Calculated properties

detailed balance with unit sticking on rev-vdW-DF2 gives atomic F adsorbed on Co/Si-terminated CoSi(100) (remark: this method missed its lab check on binding energies) a log10(k_d/s⁻¹) for desorption at 200 °C of -38.5, a log10(k_d/s⁻¹) for desorption at 300 °C of -29.3 and a log10(k_d/s⁻¹) for desorption at 400 °C of -22.8.

dielectric-dependent range-separated hybrid r2SCAN predicts that Os substituting for W in free-standing monolayer 2H-WSe₂ has a lowest-energy charge state for a mid-gap Fermi level of 0.00 e, an upper limit of the stable charge-state range of 2 e and a lowest accessible stable charge state q of -1 e.

HSE06 on r2SCAN+rVV10 geometries gives monoclinic (P21/c) ZrO2 with Ge on 3.12% of the cation sites and uncompensated vacancies on 1.56% of the O sites (stress-free, one quasi-random Zr31GeO63 cell) (remark: not checked against measurements) a calculated E_gap (counting any defect levels) of 3.50 eV.

r2SCAN gives an In atom (neighbours O at 2.00, 2.13, 2.17, 2.19 and 2.21 Å; nearest metal Ga at 3.05 Å; 5.24 Å from the defect) at an O vacancy holding one H (charge 0; as H on metal; the missing O was bonded to 1 In and 2 Ga; nearest metals Ga at 1.6 Å, Ga at 1.9 Å, In at 2.5 Å, Zn at 3.3 Å and In at 3.5 Å) in a-In–Ga–Zn–O with cation ratio In:Ga:Zn = 1:3:2 (remark: not checked against measurements; a learned potential made the glass; it may ionize in a larger cell; this method's Ga and In couplings were 30 to 70% too small in two measured radicals; the isotropic part lacks core polarization; this form is never the stable one in HSE06) an isotropic hyperfine interaction with the indium-115 nucleus of 84.7 MHz, a weakest principal hyperfine coupling to the indium-115 nucleus of 83.3 MHz, an intermediate-magnitude principal value of the ¹¹⁵In hyperfine tensor of 83.7 MHz and a principal ¹¹⁵In hyperfine coupling constant of greatest magnitude of 87.1 MHz.

RPBE gives W on a Cu site at the Σ5 (310)[001] symmetric tilt grain boundary of θ-phase CuAl₂ (one impurity atom per 0.91 nm²) (remark: not checked against measurements) a ΔW_sep per solute atom (Rice-Wang), as-cleaved solute site, negative for embrittlement of 0.45 eV.

ωB97M-V//ωB97X-D3(BJ) gives the gas-phase dissociation CF3CF=CH2⁻ → CF3CFCH⁻ + H (parent molecule: 2,3,3,3-tetrafluoropropene) (remark: not checked against measurements; the ion is at best metastable) a dissociation energy D_0 of 2.20 eV.

r2SCAN+rVV10 predicts that a full inhibitor layer of (dimethylamino)trimethylsilane (bound by SiMe3(NMe2) + H* → SiC3H9* + C2H7N) on model native oxide of W: a-WO₃, 4.1 OH nm⁻² (2.7 molecules per nm² in a 1.46 nm² surface cell) (remark: one patch of a glass that a learned potential made; sensitive to the site) has a mean Si-O bond length to the surface of 1.69 Å, a mean net Bader charge of the largest adsorbed fragment per molecule of 0.89 e and a shift in the slab cell's dipole moment on inhibitor coverage, relative to the uninhibited surface (positive end towards vacuum counted as positive) of 1.06 e Å.

r2SCAN+rVV10 gives a rearranged form of α-cristobalite SiO2(101) with NH2, after replacing 4.9 NH2 per nm² by Cl (1.63 nm² supercell) (remark: the surface is metastable, as it has a lower form) a ⟨q_Bader⟩ before modification, surface Si sites taking up 1 added Cl of 3.33 e, a mean net atomic charge (Bader) after modification, surface Si with 1 added Cl neighbours of 3.30 e, an initial mean bond distance to back-bonded O neighbors, intact bonds, for surface Si that takes up 1 added Cl of 1.622 Å and an average backbond length to O after the modification for surface Si bound to 1 of the added Cl (intact backbonds only) of 1.613 Å.

DD-RSH-CAM predicts that interstitial Mo in diamond-cubic Ge (Fd-3m) (remark: an unsure finite-size correction; a lower state may be missing; spin-orbit coupling matters here, and is left out; less sure for a partly filled d or f shell; this method missed its lab check) has a (0/+) charge transition level above the VBM of 0.32 eV and a (0/+) charge transition level below the CBM of 0.40 eV.

LAK on r2SCAN geometries predicts that an In atom (neighbours O at 2.08, 2.10, 2.13, 2.23 and 2.25 Å; nearest metal Ga at 3.21 Å; 2.32 Å from the defect) at an O vacancy (charge +1; the missing O was bonded to 3 In; nearest metals In at 1.8 Å, In at 2.3 Å, In at 2.4 Å, Ga at 2.9 Å and Ga at 3.5 Å) in amorphous InGaZnO4 (cooled at 3 K/ps) (remark: not checked against measurements; a learned potential made the glass; it may ionize in a larger cell; the isotropic part lacks core polarization; this form is never the stable one in HSE06) has an isotropic hyperfine interaction with the indium-115 nucleus of 245 MHz, a weakest principal hyperfine coupling to the indium-115 nucleus of 233 MHz, an intermediate-magnitude principal value of the ¹¹⁵In hyperfine tensor of 237 MHz and a principal ¹¹⁵In hyperfine coupling constant of greatest magnitude of 267 MHz.

dielectric-dependent range-separated hybrid r2SCAN gives In substituting for S in free-standing monolayer 2H-WS₂ (remark: such values missed their lab check) a (0/+) charge transition level above the VBM of 1.11 eV, a (0/+) charge transition level below the CBM of 1.81 eV, a (+1/0) transition level referenced to vacuum of -5.32 eV, a (-/0) charge transition level above the VBM of 2.21 eV, a (-/0) charge transition level below the CBM of 0.72 eV and a (0/-1) transition level referenced to vacuum of -4.22 eV.

RPBE ΔSCF on r2SCAN+rVV10 geometries gives a C atom (bonded to 3 H and Al) of intact adsorbed AlMe2Cl on bare Rh(111) slab (θ = 1.01 nm⁻²) (remark: not checked against measurements; partly dissociated, with a bond stretched by over 18%; at best metastable, as a reacted form is lower) a ΔE_B(C 1s) relative to C bound to 3 H and Al in gaseous Me2AlCl, after adding the work function Φ of the adsorbate-free surface of -1.82 eV.

DD-RSH-CAM predicts that P on Al's site in alpha-Al2O3 (R-3c) (remark: the host's gap may be too wide) has a (0/2+) charge transition level above the VBM of 6.04 eV, a (0/2+) charge transition level below the CBM of 3.94 eV, a (2-/0) charge transition level above the VBM of 7.42 eV and a (2-/0) charge transition level below the CBM of 2.56 eV.

harmonic transition-state theory on optB88-vdW//rev-vdW-DF2 predicts that Mo(C₂H₅)I₃* + H* → MoI₃* + C₂H₆* on Mo(110) (remark: the same calculation in rev-vdW-DF2 missed its lab check on barriers; a bond is so stretched that an adsorbate may be little more than its pieces; further bonds break past the saddle) has a log10 of the reverse rate constant in s⁻¹ at 300 °C, per site at unit coverages of 5.7.

RPBE on rescaled rev-vdW-DF2 geometries predicts that inward diffusion of C at the Co/Si-terminated CoSi2(110) surface (1.2 C atoms/nm², from its most stable site up to 2.15 Å deep to that 2.15 to 4.3 Å deep) (remark: not checked against measurements; a lower route may have been missed) has a ZPE-uncorrected overall barrier of 1.45 eV.

rev-vdW-DF2 predicts that the (001) surface plane of titanium monosilicide (TiSi) (Pnma) (outer planes as cut: Si/Ti/Ti/Si at depths of 0.0/0.1/1.4/1.5 Å, axes: 6.5 × 3.6 × 5.0 Å) (remark: not checked against measurements) has a surface energy of 2.63 J/m2.

HSE06 on r2SCAN geometries predicts that an O atom (bonded to 3 Ga at 1.82 to 2.01 Å) (the lower in coupling of 2 such) in Ga₂O₃ (amorphous) (quenched structure 4, no defects) (remark: such values missed their lab check; a learned potential made the glass) has a ¹⁷O C_Q of 5.86 MHz.

ωB97M-V/SMD//B3LYP-D4 with 12 explicit outer waters gives aqueous [Co(C2O4)2(H2O)2]²⁻ (octahedral, quartet, ligand bound by 4 carboxyl O; ligand, in any protonation state: oxalate) a summed IAO partial charge of the outer waters of -0.39 e.

r2SCAN gives the Σ3 (77-5)/(-1 -1 11)[1-10] asymmetric tilt grain boundary in rock-salt TiN (remark: not checked against measurements) an excess energy of the grain boundary per unit area of 2.471 J/m2 and an interface excess volume per area of 0.62 Å.

r2SCAN+rVV10 gives the reaction SiHCl3(g) → SiHCl2* + Cl* (dissociative adsorption; SiHCl2 goes to the C atom and Cl to the Si atom) at an atom of a step's edge and a top atom bonded to it (bare Si and bare C) on otherwise H-passivated 4H-SiC(0001̄) surface with bilayer-high steps (2.62 nm² supercell) a Bader atomic charge Q(C) of the reacting atom in the transition-state structure of -2.77 e and a Bader atomic charge Q(Cl) of the reacting atom in the transition-state structure of -0.76 e.

LAK predicts that beta-molybdenum digermanide (r²SCAN geometry) has a Fermi velocity averaged over the Fermi surface of 5.80 ×10⁵ m/s.

CCSD(T)//ωB97X-D3(BJ) gives the gas-phase dissociative electron attachment e⁻ + TaH2Cl2 → TaHCl2⁻ + H (remark: not checked against measurements; a ground state's spin is unsure) a reaction threshold energy from thermochemistry at 0 K of 1.90 eV.

r2SCAN predicts that an O atom (bonded to 3 In; 3.81 Å from the defect) at interstitial H (charge -1; as a hydroxyl; nearest metals Zn at 2.5 Å, In at 2.8 Å, In at 2.8 Å, Ga at 3.0 Å and Ga at 3.1 Å) in a-In–Ga–Zn–O with cation ratio In:Ga:Zn = 4:1:1 (remark: such values missed their lab check; a learned potential made the glass; it may ionize in a larger cell; metals trap two of the electrons, and in HSE06 such forms are almost never as stable as charge +1) has a ¹⁷O C_Q of 5.09 MHz and an asymmetry parameter of the nuclear quadrupole interaction of 0.35.

PBEsol gives vacancy-compensated Mg-doped Pca2₁ ZrO₂, Mg on 3.12% of cation sites and vacancies on 1.56% of O sites ((111) film with ε_xx = ε_yy = -1% in the film plane, one quasirandom Zr₃₁MgO₆₃ supercell, monodomain, index 1 for the long axis, index 3 for the polarization direction relative to fluorite) (remark: not checked against measurements) a stiffness matrix element C11 of 370 GPa, a stiffness matrix element C22 of 370 GPa, a stiffness matrix element C33 of 363 GPa, a stiffness matrix element C23 of 128 GPa, a stiffness matrix element C13 of 119 GPa and a stiffness matrix element C12 of 151 GPa.

LAK + Boltzmann transport with a constant mean free path predicts that Ta₂Be (I4/mcm) (r²SCAN geometry) (remark: the same calculation in r2SCAN missed its lab check) has an ordinary Hall effect (OHE) coefficient in a weak a-axis magnetic field at 295 K (negative for electrons) of 1.09 ×10⁻¹⁰ m³/C, a R_H (ordinary, B → 0, B ∥ c, T = 295 K, negative if electron-like) of 6.61 ×10⁻¹⁰ m³/C and a direction-averaged ordinary low-field Hall coefficient R_H at 295 K (negative for electrons) of 2.93 ×10⁻¹⁰ m³/C.

r2SCAN-D4//ωB97X-D3(BJ) gives the gas-phase dissociative ionization e⁻ + Rh(iPr-amd)(CO) → Rh(iPr-amd)⁺ + CO + 2 e⁻ (iPr-amd: N,N'-diisopropylacetamidinato) (remark: not checked against measurements) a reaction threshold energy from thermochemistry at 0 K of 8.66 eV.

r2SCAN+rVV10//rev-vdW-DF2 predicts that CH₂CHCHC on Si-terminated C54-TiSi₂(111) (remark: the same calculation in rev-vdW-DF2 missed its lab check; the surface itself rearranges) has a formation energy relative to CH₄(g) and H₂(g) of 4.84 eV.

HSE06 ΔSCF on r2SCAN geometries gives an In atom (neighbours O at 2.10, 2.10, 2.11, 2.14 and 2.23 Å; nearest metal In at 3.09 Å) in amorphous In-Zn oxide (In:Zn = 2:1) (defect-free, quenched sample 2) (remark: not checked against measurements; a learned potential made the glass) an In 3d chemical shift in binding energy, referenced to the average of all In sites in the defect-free film of -0.12 eV.

r2SCAN+rVV10 gives the band of the scissor of NH2 bonded to Si (9 modes per cell) on β-Si₃N₄(0001) with 6.0 NH₂/nm² and 6.0 NH/nm² (1.5 nm² surface cell) (remark: such values missed their lab check in r2SCAN+rVV10) a harmonic freq. (intensity-weighted avg.) of 1539 cm-1 and a harmonic vibrational frequency upon H-to-D isotopic substitution of 1160 cm-1.

CCSD(T)//ωB97X-D3(BJ) predicts that the splitting of a free OsO₄ molecule into neutral OsO₃ and O fragments (remark: not checked against measurements; some of this molecule's thresholds have a large triples correction) has an energy required to break the bond at T = 0 K of 4.43 eV.

r2SCAN-D4/SMD//B3LYP-D4 with no outer waters predicts that the aqueous conversion of [In(C2H6O7P2)(OH)(H2O)3] (octahedral, singlet, ligand bound by 2 phosphoryl O, protonated at alcohol O and phosphoryl O ×2) to [In(C2H6O7P2)(OH)(H2O)4] (octahedral, singlet, ligand bound by 1 phosphoryl O, protonated at alcohol O and phosphoryl O ×2) (balanced by liquid water; ligand, in any protonation state: 1-hydroxyethane-1,1-diphosphonate) (remark: not checked against measurements) has a ΔG° at 25 °C of 19.0 kJ/mol.

PBEsol on r2SCAN+rVV10 geometries gives an m-Hf₀.₅Zr₀.₅O₂ (1̄11) slab in vacuum (P21/c, 6 cation layers) (Hf and Zr in alternate planes, bare, doped with 2 Y for Hf and 1 O vacancy per 44 Å² cell, dopants in the second cation layer) (remark: the same calculation in r2SCAN+rVV10 missed its lab check; includes a move of the O vacancy to the surface) a segregation energy relative to the middle of the film (negative = favorable) of -0.507 eV per Y.